Relaxed structures from a DFT study of the reaction O-H* + O-Ta(NMe2)4* → (O)2Ta(NMe2)3* + HNMe2 (later ligand exchange; following O-H* + Ta(NMe2)5 → O-Ta(NMe2)4* + HNMe2; the grafted Ta is bonded to one O of the surface) on hydroxylated hexagonal La2O3(0001), with 10.0 OH per nm²

They can include metastable forms and reference structures, such as a clean host or a free molecule. Learned potentials proposed many of the starting structures, and made any amorphous part.

A slab (C6H28La36N3O60Ta), relaxed in r2SCAN+rVV10 with the first 45 atoms held:
134
Lattice="11.7859 0 0 -5.893 10.2069 0 0 0 30" pbc="T T F"
O 1.963 1.134 6
O 5.891 1.134 6
O 9.82 1.134 6
O -0.001 4.536 6
O 3.927 4.536 6
O 7.856 4.536 6
O -1.966 7.938 6
O 1.963 7.938 6
O 5.891 7.938 6
La -0.001 2.267 6.603
La 3.928 2.267 6.603
La 7.856 2.267 6.603
La -1.965 5.67 6.603
La 1.963 5.67 6.603
La 5.892 5.67 6.603
La -3.93 9.072 6.603
La -0.001 9.072 6.603
La 3.928 9.072 6.603
O 3.926 0 8.106
O 7.855 0 8.106
O 11.784 0 8.106
O 1.962 3.402 8.106
O 5.891 3.402 8.106
O 9.82 3.402 8.106
O -0.002 6.805 8.106
O 3.926 6.805 8.106
O 7.855 6.805 8.106
La 1.96 1.131 9.585
La 5.888 1.131 9.585
La 9.817 1.131 9.585
La -0.005 4.533 9.585
La 3.924 4.533 9.585
La 7.853 4.533 9.585
La -1.969 7.936 9.585
La 1.96 7.936 9.585
La 5.888 7.936 9.585
O -0.004 2.265 10.241
O 3.924 2.265 10.241
O 7.853 2.265 10.241
O -1.968 5.668 10.241
O 1.96 5.668 10.241
O 5.889 5.668 10.241
O -3.933 9.07 10.241
O -0.004 9.07 10.241
O 3.924 9.07 10.241
O 5.892 7.907 11.941
O 5.9 1.067 12.027
O 1.896 1.17 12.03
O 9.877 1.162 12.03
O 3.983 4.568 12.08
O 7.814 4.566 12.094
O -1.946 7.913 12.116
O 1.901 7.893 12.11
O -0.003 4.569 12.391
La 3.909 2.234 12.687
La 7.883 2.236 12.679
La 5.892 5.764 12.737
La -4.012 9.096 12.738
La -0.014 9.079 12.655
La 3.967 9.071 12.73
La -0.003 2.215 12.79
La -2.071 5.672 12.777
La 2.076 5.664 12.774
O 5.918 2.837 14.166
O 4.011 7.113 14.248
O 5.778 9.767 14.17
O 9.355 3.237 14.341
O -4.02 7.218 14.276
O 8.158 0.161 14.421
O 3.636 0.255 14.39
O 2.516 3.287 14.357
H 5.913 3.687 14.68
O -0.033 8.658 14.981
O -1.695 5.863 15.19
O 1.652 5.906 15.195
O 0.086 2.191 15.302
O 5.938 5.208 15.26
La 5.912 0.814 15.708
La 5.867 7.799 15.717
La 9.779 1.312 15.771
La 3.71 4.732 15.846
La 2.204 1.397 15.9
La 0.011 4.451 15.86
La 8.121 4.649 15.899
La -2.128 8.068 15.882
La 2.044 8.075 15.9
O 7.612 2.34 16.698
O 4.371 2.519 16.709
O -4.311 9.409 16.707
O 4.199 9.389 16.845
O 3.931 6.653 17.248
O -1.74 3.617 17.346
O 1.823 3.642 17.333
O 7.92 6.645 17.254
O 1.223 9.722 17.442
O -1.506 9.976 17.352
H 7.575 2.112 17.635
H 4.436 2.268 17.639
O -0.177 7.421 17.588
H -4.106 9.206 17.626
H 3.944 9.203 17.754
H -3.801 6.769 18.206
H -0.434 6.758 18.239
H 3.968 6.805 18.196
H -1.883 3.494 18.287
H 1.98 3.652 18.281
Ta -0.221 9.358 18.668
H 1.993 7.132 18.831
H -3.254 10 19.184
H -3.969 8.395 19.483
H 7.923 0.916 19.577
N 5.833 0.986 19.566
H 3.791 1.446 19.672
H 7.234 2.565 19.686
N -1.856 8.548 19.747
H 4.873 2.849 19.832
C -3.18 9.107 19.808
C 2.011 7.468 19.869
C 7.108 1.511 19.996
C 4.747 1.78 20.083
H -2.53 6.568 20.104
H 3.032 7.835 20.099
N 1.005 8.464 20.102
H 1.866 6.57 20.499
H -0.829 6.894 20.519
C -1.831 7.325 20.513
H -3.461 9.395 20.835
H 7.218 1.499 21.092
H 4.666 1.725 21.181
C 0.902 8.759 21.512
H -2.135 7.479 21.562
H 0.116 9.494 21.693
H 1.846 9.16 21.915
H 0.664 7.861 22.107

A slab (C6H28La36N3O60Ta), relaxed in r2SCAN+rVV10 with the first 45 atoms held:
134
Lattice="11.7859 0 0 -5.893 10.2069 0 0 0 30" pbc="T T F"
O 1.963 1.134 6
O 5.891 1.134 6
O 9.82 1.134 6
O -0.001 4.536 6
O 3.927 4.536 6
O 7.856 4.536 6
O -1.966 7.938 6
O 1.963 7.938 6
O 5.891 7.938 6
La -0.001 2.267 6.603
La 3.928 2.267 6.603
La 7.856 2.267 6.603
La -1.965 5.67 6.603
La 1.963 5.67 6.603
La 5.892 5.67 6.603
La -3.93 9.072 6.603
La -0.001 9.072 6.603
La 3.928 9.072 6.603
O 3.926 0 8.106
O 7.855 0 8.106
O 11.784 0 8.106
O 1.962 3.402 8.106
O 5.891 3.402 8.106
O 9.82 3.402 8.106
O -0.002 6.805 8.106
O 3.926 6.805 8.106
O 7.855 6.805 8.106
La 1.96 1.131 9.585
La 5.888 1.131 9.585
La 9.817 1.131 9.585
La -0.005 4.533 9.585
La 3.924 4.533 9.585
La 7.853 4.533 9.585
La -1.969 7.936 9.585
La 1.96 7.936 9.585
La 5.888 7.936 9.585
O -0.004 2.265 10.241
O 3.924 2.265 10.241
O 7.853 2.265 10.241
O -1.968 5.668 10.241
O 1.96 5.668 10.241
O 5.889 5.668 10.241
O -3.933 9.07 10.241
O -0.004 9.07 10.241
O 3.924 9.07 10.241
O 5.891 1.046 12.031
O 1.89 1.168 12.044
O 9.885 1.168 12.045
O 5.891 7.921 11.957
O 3.981 4.577 12.088
O 7.797 4.575 12.086
O -1.934 7.898 12.118
O 1.924 7.898 12.118
O -0.005 4.561 12.28
La -0.006 9.061 12.648
La 3.905 2.229 12.674
La 7.873 2.23 12.674
La 5.888 5.773 12.732
La -0.005 2.237 12.818
La -2.059 5.645 12.758
La 2.048 5.648 12.755
La -3.991 9.095 12.753
La 3.983 9.092 12.755
O 5.883 2.836 14.156
O 5.885 9.838 14.187
O 2.521 3.241 14.329
O 9.25 3.237 14.335
O -4.022 7.223 14.325
O 4.035 7.203 14.306
O 3.66 0.234 14.425
O 8.123 0.22 14.439
H 5.896 3.682 14.672
O -0.007 8.676 14.999
O -1.701 5.858 15.129
O 1.7 5.867 15.135
O 0.003 2.326 15.35
O 5.903 5.214 15.253
La 5.907 0.807 15.64
La 5.889 7.824 15.732
La 2.074 1.399 15.817
La 9.715 1.399 15.831
La 3.705 4.69 15.829
La 8.087 4.673 15.856
La -2.05 8.016 15.935
La 2.036 8.028 15.946
La 0.003 4.63 16.125
O 4.308 2.425 16.676
O 7.503 2.392 16.687
O -4.205 9.39 16.771
O 4.235 9.414 16.81
O -0.044 6.882 17.249
O 3.868 6.638 17.277
O 7.944 6.635 17.308
O -1.844 3.602 17.359
O 1.879 3.6 17.376
O -1.335 9.907 17.523
H 4.264 2.241 17.621
H 7.31 2.172 17.614
O 1.349 9.754 17.588
H -4.067 9.147 17.692
H 3.996 9.209 17.719
H 3.868 6.654 18.237
H 0.041 7.169 18.17
H 2.081 3.535 18.313
H 9.67 3.488 18.273
H -3.806 6.625 18.269
H 2.728 0.364 18.854
Ta -0.053 9.87 18.872
H 8.639 0.807 19.184
H 2.486 8.326 19.394
N 6.664 1.436 19.515
H 8.463 2.549 19.495
H 1.89 6.658 19.526
H 6.263 3.505 19.605
C 8.088 1.548 19.768
C 2.895 0.351 19.932
N 0.451 8.175 19.887
H 4.886 2.444 19.983
C 1.813 7.673 19.951
C 5.964 2.562 20.096
N 4.265 0.009 20.208
H 2.625 1.344 20.338
H -0.428 6.286 20.256
H -3.711 9.846 20.386
C -0.439 7.316 20.648
H -1.459 7.694 20.598
H 8.331 1.409 20.832
H 2.168 7.62 20.991
H 6.178 2.679 21.169
C 4.515 0.09 21.631
H -0.139 7.263 21.704
H -0.333 10.069 21.856
H 4.292 1.091 22.033
H -2.004 9.587 22.196

A slab (C6H28La36N3O60Ta), relaxed in r2SCAN+rVV10 with the first 45 atoms held:
134
Lattice="11.7859 0 0 -5.893 10.2069 0 0 0 30" pbc="T T F"
O 1.963 1.134 6
O 5.891 1.134 6
O 9.82 1.134 6
O -0.001 4.536 6
O 3.927 4.536 6
O 7.856 4.536 6
O -1.966 7.938 6
O 1.963 7.938 6
O 5.891 7.938 6
La -0.001 2.267 6.603
La 3.928 2.267 6.603
La 7.856 2.267 6.603
La -1.965 5.67 6.603
La 1.963 5.67 6.603
La 5.892 5.67 6.603
La -3.93 9.072 6.603
La -0.001 9.072 6.603
La 3.928 9.072 6.603
O 3.926 0 8.106
O 7.855 0 8.106
O 11.784 0 8.106
O 1.962 3.402 8.106
O 5.891 3.402 8.106
O 9.82 3.402 8.106
O -0.002 6.805 8.106
O 3.926 6.805 8.106
O 7.855 6.805 8.106
La 1.96 1.131 9.585
La 5.888 1.131 9.585
La 9.817 1.131 9.585
La -0.005 4.533 9.585
La 3.924 4.533 9.585
La 7.853 4.533 9.585
La -1.969 7.936 9.585
La 1.96 7.936 9.585
La 5.888 7.936 9.585
O -0.004 2.265 10.241
O 3.924 2.265 10.241
O 7.853 2.265 10.241
O -1.968 5.668 10.241
O 1.96 5.668 10.241
O 5.889 5.668 10.241
O -3.933 9.07 10.241
O -0.004 9.07 10.241
O 3.924 9.07 10.241
O 5.877 1.04 12.005
O 1.891 1.165 12.033
O 5.882 7.956 11.96
O 9.894 1.172 12.059
O 3.982 4.567 12.117
O 7.768 4.558 12.084
O -1.909 7.886 12.135
O 1.953 7.901 12.137
O -0.007 4.56 12.238
La 3.905 2.213 12.682
La 7.846 2.208 12.689
La -2.079 5.625 12.737
La 2.037 5.629 12.742
La 5.891 5.804 12.749
La -3.966 9.086 12.742
La 0.015 9.069 12.662
La 0.006 2.261 12.801
La 3.989 9.106 12.759
O 5.85 2.703 14.25
O 2.465 3.17 14.294
O 9.181 3.233 14.335
O -4.051 7.165 14.256
O 4.082 7.297 14.343
O 6.066 9.876 14.317
O 8.148 0.202 14.427
O 3.595 0.121 14.458
H 5.874 3.597 14.68
O 0.016 8.684 15.001
O -1.683 5.847 15.086
O 1.72 5.831 15.116
O 5.859 5.156 15.198
O -0.102 2.374 15.336
La 1.9 1.294 15.729
La 5.844 0.754 15.825
La 9.646 1.418 15.847
La 3.676 4.594 15.835
La 8.047 4.679 15.827
La 5.935 7.833 15.796
La -2.054 7.989 15.82
La 2.107 8.013 15.882
La -0.009 4.653 16.166
O 4.153 2.287 16.743
O 7.425 2.433 16.747
O 4.299 9.436 16.81
O -4.076 9.395 17.122
O 3.911 6.619 17.217
O 7.898 6.603 17.165
O 1.872 3.71 17.324
O -0.02 6.911 17.261
O -1.906 3.615 17.38
O 1.517 9.838 17.445
H 4.036 2.203 17.696
H 7.531 2.182 17.672
H 3.87 9.328 17.667
O -1.462 9.683 17.666
H 0.075 0.486 18.037
H -3.785 7.063 18.015
H 2.079 3.128 18.059
H 0.85 9.531 18.071
H 3.875 6.625 18.177
H -0.086 7.209 18.172
H 9.617 3.633 18.304
H -0.001 2.215 18.481
Ta -2.998 9.708 18.707
C 0.341 1.22 18.8
N 1.78 1.209 19.06
H 6.133 8.528 19.221
H 5.794 0.624 19.322
H 6.415 6.804 19.508
H -0.229 0.964 19.709
N -3.65 8.042 19.651
C 6.709 7.818 19.822
H 1.624 3.147 19.908
H -2.973 6.073 20.008
C 2.062 2.163 20.131
C 5.423 0.514 20.341
H 3.135 2.284 20.276
H -1.797 7.362 20.342
N -1.8 10.16 20.341
C -2.852 7.094 20.401
H 5.449 1.507 20.824
H 6.411 7.941 20.873
H 0.241 10.09 20.899
H 1.625 1.84 21.086
H -3.141 7.078 21.461
H -3.297 9.665 21.734
C -2.277 10.055 21.705
H 3.62 0.821 22.22
H -1.639 9.383 22.299

A slab (C6H28La36N3O60Ta), relaxed in r2SCAN+rVV10 with the first 45 atoms held:
134
Lattice="11.7859 0 0 -5.893 10.2069 0 0 0 30" pbc="T T F"
O 1.963 1.134 6
O 5.892 1.134 6
O 9.82 1.134 6
O -0.001 4.536 6
O 3.927 4.536 6
O 7.856 4.536 6
O -1.966 7.938 6
O 1.963 7.938 6
O 5.892 7.938 6
La -0.001 2.267 6.603
La 3.928 2.267 6.603
La 7.856 2.267 6.603
La -1.965 5.67 6.603
La 1.963 5.67 6.603
La 5.892 5.67 6.603
La -3.93 9.072 6.603
La -0.001 9.072 6.603
La 3.928 9.072 6.603
O 3.926 0 8.106
O 7.855 0 8.106
O 11.784 0 8.106
O 1.962 3.402 8.106
O 5.891 3.402 8.106
O 9.82 3.402 8.106
O -0.002 6.805 8.106
O 3.926 6.805 8.106
O 7.855 6.805 8.106
La 1.96 1.131 9.585
La 5.888 1.131 9.585
La 9.817 1.131 9.585
La -0.005 4.533 9.585
La 3.924 4.533 9.585
La 7.853 4.533 9.585
La -1.969 7.936 9.585
La 1.96 7.936 9.585
La 5.888 7.936 9.585
O -0.004 2.265 10.241
O 3.924 2.265 10.241
O 7.853 2.265 10.241
O -1.968 5.668 10.241
O 1.96 5.668 10.241
O 5.889 5.668 10.241
O -3.933 9.07 10.241
O -0.004 9.07 10.241
O 3.924 9.07 10.241
O 5.891 7.909 11.94
O 5.898 1.067 12.024
O 1.897 1.171 12.032
O 9.876 1.165 12.027
O 3.984 4.567 12.08
O 7.81 4.566 12.093
O -1.946 7.912 12.117
O 1.904 7.891 12.114
O -0.001 4.567 12.383
La 3.912 2.232 12.689
La 7.879 2.235 12.68
La 5.892 5.767 12.738
La -4.011 9.096 12.739
La -0.014 9.079 12.654
La 3.971 9.076 12.727
La -0.006 2.214 12.79
La -2.071 5.668 12.774
La 2.077 5.661 12.773
O 5.914 2.827 14.178
O 5.787 9.784 14.163
O 9.346 3.24 14.337
O 4.015 7.128 14.252
O -4.035 7.21 14.273
O 3.634 0.247 14.399
O 8.163 0.16 14.414
O 2.53 3.279 14.365
H 5.907 3.678 14.687
O -0.028 8.648 14.974
O -1.702 5.863 15.183
O 1.66 5.894 15.191
O 0.078 2.212 15.303
O 5.925 5.206 15.269
La 5.912 0.799 15.73
La 5.867 7.799 15.722
La 9.774 1.32 15.77
La 2.187 1.398 15.89
La 0.004 4.468 15.879
La 3.709 4.718 15.867
La 8.114 4.654 15.893
La -2.125 8.07 15.882
La 2.063 8.073 15.87
O 7.605 2.344 16.694
O 4.353 2.493 16.744
O -4.297 9.406 16.702
O 4.218 9.399 16.837
O 3.908 6.669 17.244
O 1.814 3.646 17.344
O 7.915 6.646 17.259
O -1.755 3.623 17.351
O 1.253 9.694 17.426
O -1.449 9.93 17.367
H 7.589 2.142 17.637
O -0.202 7.372 17.57
H -4.11 9.204 17.625
H 4.405 2.225 17.671
H 3.936 9.208 17.737
H -0.458 6.716 18.229
H -3.806 6.762 18.211
H 3.89 6.798 18.196
H -1.901 3.494 18.291
H 1.962 3.639 18.293
Ta -0.165 9.281 18.678
H 1.776 6.709 18.793
H -3.173 10.076 19.102
H 8.092 0.832 19.34
H -3.957 8.517 19.486
N 6.024 0.852 19.643
H 7.408 2.454 19.681
C 1.8 7.031 19.836
N -1.847 8.605 19.776
C -3.148 9.22 19.78
C 7.341 1.375 19.919
N 1.025 8.223 20.038
H 4.016 1.249 20.106
H 5.076 2.675 20.122
H 2.859 7.174 20.129
H -2.655 6.715 20.289
C 5.017 1.598 20.359
H 1.44 6.183 20.452
H -0.925 6.932 20.642
C -1.889 7.44 20.63
H -3.434 9.576 20.784
H 7.609 1.283 20.983
C 1.06 8.583 21.44
H 5.128 1.513 21.453
H 0.432 9.454 21.634
H -2.153 7.689 21.671
H 2.084 8.815 21.775
H 0.7 7.763 22.084

A slab (C6H28La36N3O60Ta), relaxed in r2SCAN+rVV10 with the first 45 atoms held:
134
Lattice="11.7859 0 0 -5.893 10.2069 0 0 0 30" pbc="T T F"
O 1.963 1.134 6
O 5.892 1.134 6
O 9.82 1.134 6
O -0.001 4.536 6
O 3.927 4.536 6
O 7.856 4.536 6
O -1.966 7.938 6
O 1.963 7.938 6
O 5.892 7.938 6
La -0.001 2.267 6.603
La 3.928 2.267 6.603
La 7.856 2.267 6.603
La -1.965 5.67 6.603
La 1.963 5.67 6.603
La 5.892 5.67 6.603
La -3.93 9.072 6.603
La -0.001 9.072 6.603
La 3.928 9.072 6.603
O 3.927 0 8.106
O 7.855 0 8.106
O 11.784 0 8.106
O 1.962 3.403 8.106
O 5.891 3.402 8.106
O 9.82 3.403 8.106
O -0.002 6.805 8.106
O 3.927 6.805 8.106
O 7.855 6.805 8.106
La 1.96 1.131 9.585
La 5.888 1.131 9.585
La 9.817 1.131 9.585
La -0.005 4.533 9.585
La 3.924 4.533 9.585
La 7.853 4.533 9.585
La -1.969 7.936 9.585
La 1.96 7.936 9.585
La 5.888 7.936 9.585
O -0.004 2.265 10.241
O 3.924 2.265 10.241
O 7.853 2.265 10.241
O -1.968 5.668 10.241
O 1.96 5.668 10.241
O 5.889 5.668 10.241
O -3.933 9.07 10.241
O -0.004 9.07 10.241
O 3.924 9.07 10.241
O 5.887 1.031 12.011
O 1.894 1.172 12.048
O 9.886 1.186 12.044
O 5.884 7.951 11.964
O 3.982 4.573 12.094
O 7.779 4.569 12.088
O -1.94 7.878 12.143
O 1.939 7.88 12.127
O 0.007 4.577 12.244
La 3.927 2.214 12.672
La 7.845 2.212 12.677
La 5.887 5.798 12.744
La 0.002 9.048 12.657
La -3.986 9.095 12.742
La 3.97 9.11 12.749
La -0.002 2.265 12.779
La -2.064 5.617 12.757
La 2.062 5.631 12.78
O 5.869 2.729 14.231
O 2.603 3.192 14.346
O 9.175 3.224 14.33
O -4.082 7.202 14.292
O 4.043 7.277 14.307
O 5.921 9.944 14.279
O 3.634 0.121 14.416
O 8.178 0.187 14.413
H 5.884 3.624 14.66
O 0.054 8.61 14.971
O -1.71 5.801 15.143
O 5.872 5.154 15.218
O 1.752 5.764 15.211
O -0.022 2.485 15.285
La 5.867 0.72 15.741
La 1.958 1.344 15.723
La 9.77 1.387 15.737
La 5.893 7.809 15.784
La -2.093 8.004 15.828
La 3.729 4.538 15.93
La 8.058 4.624 15.864
La 2.132 7.94 15.911
La -0.015 4.701 16.281
O 7.502 2.319 16.711
O 4.202 2.215 16.774
O -4.238 9.417 16.86
O 4.124 9.441 16.924
O 4.038 6.584 17.197
O 7.896 6.627 17.211
O -1.885 3.516 17.375
O 1.825 3.494 17.397
O -0.049 7.025 17.354
O -1.251 9.543 17.518
O 1.279 9.761 17.504
H 4.109 1.948 17.695
H 7.54 2.189 17.665
H -3.865 9.271 17.737
H 4.25 9.154 17.835
H 2.161 9.868 17.875
H 3.608 6.876 18.014
H -3.799 6.797 18.153
H 2.076 3.371 18.316
H 9.671 3.459 18.306
Ta -0.105 8.484 18.61
H 5.738 1.31 18.942
H 1.355 5.688 19
N 1.913 7.709 19.126
H -0.836 5.503 19.184
H -2.568 5.65 19.524
C 1.928 6.353 19.65
H 2.952 5.943 19.712
N -1.435 7.428 19.748
H 2.754 9.571 19.684
C -1.563 5.993 19.829
H 3.88 8.193 19.79
C 2.825 8.505 19.926
C 5.927 1.06 19.988
H -3.464 7.766 20.231
N 0.016 9.841 20.184
H 6.899 1.512 20.269
H -2.369 9.139 20.516
H 5.165 1.572 20.602
C -2.451 8.054 20.567
H 1.508 6.276 20.669
H -1.406 5.63 20.857
H 2.633 8.427 21.007
H -2.381 7.75 21.623
C 0.183 9.528 21.581
H 0.197 8.446 21.732
H 1.119 9.939 21.991
H -0.635 9.944 22.194

A slab (C6H28La36N3O60Ta), relaxed in r2SCAN+rVV10 with the first 45 atoms held:
134
Lattice="11.7859 0 0 -5.893 10.2069 0 0 0 30" pbc="T T F"
O 1.963 1.134 6
O 5.892 1.134 6
O 9.82 1.134 6
O -0.001 4.536 6
O 3.927 4.536 6
O 7.856 4.536 6
O -1.966 7.938 6
O 1.963 7.938 6
O 5.892 7.938 6
La -0.001 2.267 6.603
La 3.928 2.267 6.603
La 7.856 2.267 6.603
La -1.965 5.67 6.603
La 1.963 5.67 6.603
La 5.892 5.67 6.603
La -3.93 9.072 6.603
La -0.001 9.072 6.603
La 3.928 9.072 6.603
O 3.927 0 8.106
O 7.855 0 8.106
O 11.784 0 8.106
O 1.962 3.403 8.106
O 5.891 3.402 8.106
O 9.82 3.403 8.106
O -0.002 6.805 8.106
O 3.927 6.805 8.106
O 7.855 6.805 8.106
La 1.96 1.131 9.585
La 5.888 1.131 9.585
La 9.817 1.131 9.585
La -0.005 4.533 9.585
La 3.924 4.533 9.585
La 7.853 4.533 9.585
La -1.969 7.936 9.585
La 1.96 7.936 9.585
La 5.888 7.936 9.585
O -0.004 2.265 10.241
O 3.924 2.265 10.241
O 7.853 2.265 10.241
O -1.968 5.668 10.241
O 1.96 5.668 10.241
O 5.889 5.668 10.241
O -3.933 9.07 10.241
O -0.004 9.07 10.241
O 3.924 9.07 10.241
O 5.888 1.047 12.031
O 9.904 1.196 12.047
O 7.78 4.567 12.037
O 5.856 7.94 11.973
O 1.887 1.133 12.052
O 3.952 4.561 12.094
O -1.896 7.867 12.096
O 1.953 7.918 12.122
O 0.008 4.582 12.309
La 3.902 2.212 12.662
La 7.858 2.244 12.693
La 5.903 5.757 12.72
La -3.927 9.016 12.741
La -0.009 9.065 12.67
La 3.957 9.128 12.72
La 0.014 2.281 12.768
La -2.097 5.645 12.792
La 2.062 5.655 12.788
O 5.795 2.847 14.19
O 7.694 6.954 14.16
O 2.46 3.12 14.319
O 3.705 0.047 14.399
O 8.153 0.341 14.361
O 9.112 3.37 14.378
O 3.988 7.409 14.35
O -5.521 9.756 14.375
H 5.852 3.724 14.664
O 0.143 8.629 15.012
O 1.82 5.729 15.185
O -1.651 5.959 15.182
O -0.196 2.309 15.274
O 5.778 5.191 15.274
La 1.834 1.199 15.588
La 5.899 0.822 15.67
La 5.861 7.738 15.689
La 8.048 4.812 15.839
La 9.527 1.444 15.951
La 3.668 4.359 16
La 2.151 7.931 15.956
La -0.003 4.566 16.096
La -1.809 8.06 16.108
O 7.279 2.593 16.702
O 4.685 9.565 16.848
O 3.936 1.931 16.85
O 3.935 6.589 17.222
O -3.94 6.907 17.238
O 0.101 6.857 17.307
O 1.966 10.044 17.278
O 1.768 3.622 17.362
O -1.959 3.678 17.381
O -3.456 9.79 17.375
H 7.282 2.374 17.641
O -0.797 9.83 17.579
H 4.168 9.429 17.652
H 1.269 10.01 17.947
H -3.977 9.238 17.964
H 1.998 2.982 18.071
H 3.978 6.615 18.182
H 7.79 6.825 18.196
H 0.571 0.638 18.298
H -2.085 3.642 18.332
H 5.804 3.925 18.308
H 0.134 6.987 18.259
Ta 3.917 0.806 18.495
H 4.076 3.86 18.76
H 0.108 2.152 19.082
C 5.087 3.586 19.078
C 0.746 1.258 19.178
N 2.141 1.628 19.336
N 5.172 2.166 19.345
H -0.122 8.683 19.386
H 7.224 2.184 19.886
H 5.29 4.169 19.988
H 0.37 0.697 20.051
N -1.854 9.647 20.058
H -1.277 7.612 20.221
C -0.838 8.626 20.205
C 6.24 1.861 20.271
H 1.692 3.48 20.273
H 6.292 0.788 20.453
C 2.217 2.534 20.481
H 3.25 2.755 20.741
H 2.326 0.048 21.114
H 6.102 2.366 21.239
H -0.292 8.735 21.157
C -2.722 9.581 21.218
H 1.735 2.097 21.369
H -3.113 8.559 21.359
H -2.187 9.837 22.146

A slab (C6H28La36N3O60Ta), relaxed in r2SCAN+rVV10 with the first 45 atoms held:
134
Lattice="11.7859 0 0 -5.893 10.2069 0 0 0 30" pbc="T T F"
O 1.963 1.134 6
O 5.892 1.134 6
O 9.82 1.134 6
O -0.001 4.536 6
O 3.927 4.536 6
O 7.856 4.536 6
O -1.966 7.938 6
O 1.963 7.938 6
O 5.892 7.938 6
La -0.001 2.267 6.603
La 3.928 2.267 6.603
La 7.856 2.267 6.603
La -1.965 5.67 6.603
La 1.963 5.67 6.603
La 5.892 5.67 6.603
La -3.93 9.072 6.603
La -0.001 9.072 6.603
La 3.928 9.072 6.603
O 3.926 0 8.106
O 7.855 0 8.106
O 11.784 0 8.106
O 1.962 3.402 8.106
O 5.891 3.402 8.106
O 9.82 3.402 8.106
O -0.002 6.805 8.106
O 3.926 6.805 8.106
O 7.855 6.805 8.106
La 1.96 1.131 9.585
La 5.888 1.131 9.585
La 9.817 1.131 9.585
La -0.005 4.533 9.585
La 3.924 4.533 9.585
La 7.853 4.533 9.585
La -1.969 7.936 9.585
La 1.96 7.936 9.585
La 5.888 7.936 9.585
O -0.004 2.265 10.241
O 3.924 2.265 10.241
O 7.853 2.265 10.241
O -1.968 5.668 10.241
O 1.96 5.668 10.241
O 5.889 5.668 10.241
O -3.933 9.07 10.241
O -0.004 9.07 10.241
O 3.924 9.07 10.241
O 5.894 1.053 12.01
O 7.764 4.51 12.041
O 5.86 7.976 11.968
O 1.89 1.162 12.053
O 9.909 1.157 12.069
O 3.966 4.564 12.107
O -1.876 7.889 12.102
O 1.945 7.918 12.144
O -0.002 4.561 12.253
La 3.915 2.222 12.675
La 7.868 2.217 12.71
La 2.036 5.631 12.74
La 5.923 5.793 12.737
La -3.921 9.033 12.725
La -0.012 9.09 12.682
La 3.949 9.085 12.732
La 0.008 2.289 12.773
La -2.13 5.637 12.758
O 7.764 6.934 13.981
O 5.851 2.7 14.262
O 2.426 3.221 14.306
O 3.706 0.179 14.374
O 9.167 3.267 14.383
O 4.038 7.33 14.361
O 8.236 0.183 14.464
O -5.373 9.739 14.502
H 5.886 3.578 14.718
O -1.616 5.861 15.097
O 1.706 5.851 15.125
O 0.055 8.74 15.057
O 5.817 5.17 15.239
O -0.122 2.275 15.303
La 1.944 1.242 15.614
La 5.966 7.758 15.788
La 5.808 0.797 15.856
La 9.582 1.438 15.942
La 3.657 4.616 15.86
La 8.047 4.792 15.891
La 2.1 8.015 15.857
La -1.999 7.927 15.954
La 0.004 4.559 16.07
O 4.165 2.367 16.705
O 7.365 2.53 16.776
O -3.892 6.88 16.872
O 4.734 9.623 17.052
O 3.878 6.712 17.235
O -0.028 6.896 17.28
O -1.882 3.643 17.412
O 1.822 3.632 17.406
O 1.76 9.972 17.375
H 3.912 2.197 17.621
O -4.428 9.872 17.558
O -1.872 9.868 17.551
H 7.505 2.334 17.707
H -5.406 9.871 17.704
H 4.139 9.352 17.759
H 3.929 6.713 18.194
H -0.04 7.055 18.228
H 1.946 3.477 18.344
H 1.589 9.872 18.315
H -1.996 3.696 18.364
H 0.194 1.645 18.477
H 5.723 2.228 18.998
H -3.579 7.163 18.971
Ta -3.041 10.051 19.022
H 5.707 0.456 19.144
C 0.127 1.449 19.548
C 5.374 1.383 19.611
N 3.923 1.388 19.745
H 10.933 0.985 19.751
H 3.859 3.496 19.834
H -2.151 6.525 19.783
C -3.012 7.2 19.908
N 1.217 0.625 20.016
H 0.116 2.431 20.054
N -2.563 8.549 20.212
C 3.497 2.615 20.388
H 2.412 2.658 20.449
H 5.85 1.47 20.597
H -3.635 6.805 20.723
H -0.797 7.996 21.223
H 3.904 2.692 21.406
C -1.703 8.602 21.372
C 1.141 0.496 21.459
H -1.398 9.627 21.586
H 0.191 0.03 21.763
H -3.94 10.087 21.845
H 1.189 1.475 21.965
H -2.216 8.205 22.261
